Compound  Symmetry  Case  Functional  Result
Zr2HfPdSi4  Pm  +3.6% [100] uniaxial strain, lateral dimensions fixed  MACE-MPA-0 (machine-learned potential)  elastic strain energy 14.49 meV atom⁻¹; σ (uniaxial, tension positive) 7.120 GPa
K2Sb2SSe3  P1  at 6 GPa  r²SCAN  calculated minimum vertical band gap 1.145 eV